Calculated properties

Within optB86b-vdW, NbIr (P4/mmm) is found to have an incompressibility of 273 GPa. In experiments on it, the bulk modulus is 301 GPa (CuAu type).
scheelite-type PbWO4 (I41/a) was studied in PBE0, where its calculated Eg equals 5.31 eV. In the lab, it shows a band gap of 3.9 eV (scheelite).